First-principles data

An O atom (bonded to 2 In and 1 Ga; 3.62 Å from the defect) at interstitial H (charge +1; as a hydroxyl; nearest metals Zn at 2.4 Å, Zn at 2.5 Å, Zn at 2.6 Å, In at 2.7 Å and Zn at 2.9 Å) in amorphous InGaZnO4 was studied in DFT-r2SCAN (remark: not checked against measurements; a learned potential made the glass; includes a lasting rearrangement of the glass; without the cell's charged background, about 0.2 eV higher per unit of positive charge; with the core hole its sign may differ), where its O 1s BE shift (initial state only) vs. mean O BE of the defect-free film equals -0.20 eV and its change in the atom's initial-state O 1s binding energy on introducing the defect equals 0.11 eV.